[r²SCAN] Nb2SrO4 (Pmmn, #59): calculated electronic band gap = 1.3 eV
[HSE06] TeSe2 (C2, #5): calculated electronic band gap = 1.2 eV
[HSE06] SrCa2O3 (P-3m1): calculated electronic band gap = 5.0 eV
[PBEsol] BeIr4B2P (I4/mcm, #140): calculated electronic band gap = 0.0 eV
[HSE06] Sn3HfMg2I14 (P1, #1): calculated electronic band gap = 2.5 eV
[HSE06] GeS2 (P2_1/m, #11): calculated electronic band gap = 0.7 eV [observed: GeS2 (phase not stated): band gap = 3.4 eV]
[r2SCAN+rVV10] Mg4TeSe3 (R-3m, #166): calculated electronic band gap = 1.0 eV
[HSE06] ZnRa2TeO6 (Fm-3m, #225): calculated electronic band gap = 2.4 eV
[r²SCAN] Fe2Te3O9 (Pnma, #62): calculated electronic band gap = 1.7 eV
[HSE06] Sr8Sb5Br (I-4, #82): calculated electronic band gap = 1.6 eV
[r²SCAN] Rh15OsAs8 (P-42m, #111): calculated electronic band gap = 0.0 eV
[DD-RSH-CAM with spin-orbit coupling] Mo2W8V2O35 (P-1, #2): calculated electronic band gap = 3.4 eV
[r²SCAN] Ti2TaNb2O19P3 (P2/c, #13): calculated electronic band gap = 2.8 eV
[HSE06] MgBi2O4 (P4/ncc, #130): calculated electronic band gap = 3.7 eV
[HSE06] TlScO4H2 (Pm, #6): calculated electronic band gap = 3.1 eV
[DD-RSH-CAM] CO2 (I-42d): calculated electronic band gap = 12.5 eV
[r²SCAN] Na4Ge2Se (Fd-3m, #227): calculated electronic band gap = 2.0 eV
[HSE06] Sc2S3 (C2/m, #12): calculated electronic band gap = 2.1 eV [observed: Sc2S3 (Fddd): band gap = 2.8 eV]
[r²SCAN] GaZnLuO4 (P2/m, #10): calculated electronic band gap = 2.6 eV
[r²SCAN] Re2Al2GeSi (Amm2): calculated electronic band gap = 0.4 eV
[r2SCAN+rVV10] Na3ON3 (P4/mbm, #127): calculated electronic band gap = 2.4 eV
[HSE06] Zn3TeO6 (R-3, #148): calculated electronic band gap = 3.4 eV
[HSE06] Zn2MgBa3O6 (P3_112, #151): calculated electronic band gap = 4.2 eV
[HSE06] VO (Pmmn, #59): calculated electronic band gap = 3.2 eV